r2SCAN meta-GGA predicts that SrAuGa3 (I4mm) has a resistivity from phonons at 300 K (in the basal plane) of 14.69 μΩ cm, a resistivity from phonons at 300 K (along c) of 19.59 μΩ cm, an electron-phonon coupling constant λ of 0.498 and an electrons' mean free path at 300 K of 8.653 nm.

DFT-LDA gives K2YBiS4 (P2/m) (+2.25% uniaxial strain along [100]) an energy relative to the unstrained cell of 2.994 meV/atom and a uniaxial stress, positive in tension of 1.716 GPa.